Simulation summary

- C-on-Si substitutional center near the interface of SiO₂ with the polar basal planes of 4H-SiC, a-SiO₂/4H-SiC(0001̄) C-face, interface 2, 5.2 Å into the a-SiO₂, site bonded to 4 O: HSE06 (remark: one site in one model) total spin magnetic moment (q = 0) 0.00 μ_B, d(C–O), shortest bond of the C atom, q = 0 1.371 Å, atomic charge of C in the intrinsic atomic orbital basis, charge state 0 0.83 e
- Pt_Si associated with H near the interface between SiO₂ and Si(001), model 3, d_int = 3.4 Å (in Si, from interface #1): HSE06 (remark: one site in one model) total spin magnetic moment (q = -2) 1 μ_B, Hirshfeld spin population of the most spin-polarized atom, Pt, charge state -2 0.25 μ_B
- interstitial H near the interface of pseudomorphic Ge on Si(001), 0.0 Å into the Si from interface 1, bonded to 1 Ge + 1 Si at charge +1, bonded to 1 Si at charge -1: HSE06 (remark: one site in one model) total spin magnetic moment (q = -1) 0.00 μ_B, d(H–Si), shortest bond of the H atom, q = -1 1.641 Å, atomic charge of H in the intrinsic atomic orbital basis, charge state -1 -0.23 e
- V_O with added H near the a-Hf₀.₅Zr₀.₅O₂/a-SiO₂ interface, 0.3 Å from interface 1 on the amorphous Hf₀.₅Zr₀.₅O₂ side: HSE06 (remark: one site in one model; its depth differs with its charge) total spin magnetic moment (q = -1) 0.00 μ_B, d(H–Zr), shortest bond of the H atom, q = -1 1.984 Å, atomic charge of H in the intrinsic atomic orbital basis, charge state -1 -0.28 e
- extra Mo atom in amorphous SiOₓ with x = 1.5, q = +1 e, averaged over the simulation cells: r2SCAN (remark: the glass is a bond-switching model) total magnetisation at the diffusion saddle point 3 μ_B, distortion energy of the amorphous matrix at the saddle point for migration 1.34 eV
- Si₄O₅N₂ on (001) silicon, Si dangling bond (backed by three Si, a centre of the Pb family) with As in place of the Si near the interface, d_int = 0.9 Å (in Si, from interface #1): HSE06 (remark: one site in one model) total spin magnetic moment (q = 0) 0.00 μ_B, d(As–Si), shortest bond of the As atom, q = 0 2.344 Å, atomic charge of As in the intrinsic atomic orbital basis, charge state 0 -0.30 e
- an adatom of Ge on free-standing monolayer h-BN: HSE06 (remark: such sites, shapes and spins missed their lab check) total magnetic moment (spin only) in charge state +2 0.0 μ_B, nearest-neighbour Ge–N distance in charge state +2 2.22 Å, Bader (QTAIM) charge of the Ge atom, q = +2 1.24 e, total magnetic moment (spin only) in charge state +1 1 μ_B, nearest-neighbour Ge–N distance in charge state +1 2.33 Å, Bader (QTAIM) charge of the Ge atom, q = +1 0.68 e
- one P atom on free-standing monolayer h-BN with a four-atom hole (one N and its three neighbours), atom at the site where it lands: RPBE-D3(0) on r²SCAN+rVV10 geometries (remark: bonds of the sheet break open) total spin magnetic moment 1 μ_B, largest counter-aligned local moment, magnitude within its PAW sphere 0.09 μ_B, m_max in the PAW sphere 0.32 μ_B
- N_O near the interface of the SiO₂-capped polar faces of GaN, a-SiO₂/GaN(0001̄) N-face, interface 2, 6.0 Å into the a-SiO₂, site bonded to 2 Si: HSE06 (remark: one site in one model) total spin magnetic moment (q = 0) 1 μ_B, d(N–Si), shortest bond of the N atom, q = 0 1.711 Å, atomic charge of N in the intrinsic atomic orbital basis, charge state 0 -0.80 e, Hirshfeld spin population of the most spin-polarized atom, N, charge state 0 0.77 μ_B
- an O vacancy near the interface of HfSiO4 on Si(001), 4.0 Å into the amorphous HfSiO4 from interface 1, the upper (001) face of Si against HfSiO4, at a site bonded to 2 Hf + 1 Si: HSE06 (remark: one site in one model) total spin magnetic moment (q = +1) 1 μ_B, shortest Hf-Hf distance across the vacancy in charge state +1 3.03 Å, Hirshfeld spin population of the most spin-polarized atom, Hf, charge state +1 0.47 μ_B
- near-interfacial nitrogen vacancy in the Si₃N₄/GaN(11̄00) system, 1.6 Å from interface 2 on the GaN side, site with 4 Ga neighbors: HSE06 (remark: one site in one model) total spin magnetic moment (q = 0) 1 μ_B, shortest Ga-Ga distance across the vacancy in charge state 0 2.82 Å, Hirshfeld spin population of the most spin-polarized atom, Ga, charge state 0 0.16 μ_B
- an N vacancy near the interface of pseudomorphic Al0.5Ga0.5N on GaN(0001), 0.9 Å into the GaN from interface 2, the N face, (000-1), of GaN against Al0.5Ga0.5N, at a site bonded to 1 Al + 3 Ga: HSE06 (remark: one site in one model) total spin magnetic moment (q = +3) 0.00 μ_B, shortest Ga-Ga distance across the vacancy in charge state +3 3.86 Å
- an O vacancy with added 2 H near the interface of monoclinic HfO2(001) on amorphous SiO2, 2.5 Å into the monoclinic HfO2 from interface 1: HSE06 (remark: one site in one model; the passivant doesn't stay bonded at the defect; its depth differs with its charge) total spin magnetic moment (q = +3) 1 μ_B, Hirshfeld spin population of the most spin-polarized atom, Hf, charge state +3 0.33 μ_B
- Sn_In defect near the interface between amorphous HfO₂ and the amorphous In₃GaZn₂O₈ beneath it, distance to interface 2 = 6.3 Å, in a-In₃GaZn₂O₈, O coordination number 5: HSE06 (remark: one site in one model) total spin magnetic moment (q = +1) 0.00 μ_B, d(Sn–O), shortest bond of the Sn atom, q = +1 2.017 Å, atomic charge of Sn in the intrinsic atomic orbital basis, charge state +1 1.74 e
- one Se atom on free-standing monolayer 1H-MoS₂ with a double S vacancy spanning both faces at minimum separation, at the transition state for permeation: r²SCAN+rVV10 (remark: bonds of the sheet break open) total spin magnetic moment 2 μ_B
- near-interfacial O vacancy in the HfO₂/InP(001) heterostructure (In-terminated substrate), 2.1 Å into the amorphous HfO2 from interface 1, the upper cation-terminated (001) face of InP against HfO2, at a site bonded to 3 Hf: HSE06 (remark: one site in one model) total spin magnetic moment (q = +1) 1 μ_B, shortest Hf-Hf distance across the vacancy in charge state +1 3.52 Å, Hirshfeld spin population of the most spin-polarized atom, In, charge state +1 0.28 μ_B